Computed values

When Ba2NiPt2 intermetallic (P-3m1) is calculated with r2SCAN meta-GGA, the calculated band gap is 0.0 eV.

We ran WC on Li2IrIn intermetallic (F-43m) and found that its calculated band gap is 0.0 eV.

We ran r2SCAN meta-GGA on AsBa2O6Sc (Fm-3m) and found that its calculated band gap is 3.4 eV.

When VRu (CsCl type, Pm-3m) is measured, the band gap is 0 eV (a metal, no gap). When VRu intermetallic (P4/nmm) is calculated with AM05, the calculated band gap is 0.0 eV.